First-principles data

formula & case & functional & remark & result \\
\hline
OH-covered amorphous SiO2 (4.1 nm⁻²) & etch step (*O)3Si(OH) + COF2(g) → (*O)3SiF + COF(OH)(g) (COF2 replacing OH), site with one Si atom initially bonded to four O atoms (1.59, 1.61, 1.64, 1.65 Å), 1.45 nm² surface cell & transition-state theory on HSE06-D3(BJ)//r2SCAN+rVV10 & r2SCAN+rVV10 missed its lab check on barriers; one patch of a glass that a learned potential made; one site of one small amorphous model; the surface is metastable, as it has a lower form & log10 of the rate per vacant site in s⁻¹ for barrier crossing from the gas phase, 1 Torr and 25 °C -17.7; log10 of the rate per vacant site in s⁻¹ for barrier crossing from the gas phase, 1 Torr and 250 °C -10.1; log10 of the rate per vacant site in s⁻¹ for barrier crossing from the gas phase, 1 Torr and 600 °C -5.8; log10 k_ads→TS (s⁻¹) at 25 °C, adsorbed state as reactant -12.9; log10 k_ads→TS (s⁻¹) at 250 °C, adsorbed state as reactant -2.6; log10 k_ads→TS (s⁻¹) at 600 °C, adsorbed state as reactant 2.8 \\
Si(100) 2×1 with both atoms of every dimer bearing one Cl & etch step (*Si)SiCl3 + Cl(g) → *Si• + SiCl4(g) (Cl• breaking the last Si-Si back bond; once the site has reacted with 2 Cl2; Ge in place of one of the site's Si neighbours), 1.18 nm² supercell & transition-state theory on HSE06-D3(BJ)//r2SCAN+rVV10 & this method missed its lab check on barriers; a lower path may exist; includes the strain of a crowded layer; semilocal DFT tends to lower or remove radicals' barriers; without the halogen atom's spin-orbit coupling & log10 of the rate per vacant site in s⁻¹ for barrier crossing from the gas phase, 1 Torr and 25 °C -1.8; log10 of the rate per vacant site in s⁻¹ for barrier crossing from the gas phase, 1 Torr and 250 °C 0.9; log10 of the rate per vacant site in s⁻¹ for barrier crossing from the gas phase, 1 Torr and 600 °C 2.4 \\